formula & system & method & remark & N(film)–Nb(electrode) contacts per unit interface area [per nm²] & shortest N(film)–Nb(electrode) distance [Å] & average length of interfacial contacts between N atoms of the film and Nb atoms of the electrode [Å] & Ga(film)–Nb(electrode) contacts per unit interface area [per nm²] & shortest Ga(film)–Nb(electrode) distance [Å] & average length of interfacial contacts between Ga atoms of the film and Nb atoms of the electrode [Å] \\
\hline
a shorted capacitor of wurtzite GaN (0001) between NbO2-ended SrNbO3(001) electrodes & 8 cation planes thick, cubic perovskite SrNbO3 strained to fit the film, single domain, at the interface that the polarization points away from & r2SCAN+rVV10 & not checked against measurements; an interface reacted & 8.9 & 1.97 & 2.16 & 13.9 & 2.82 & 3.16 \\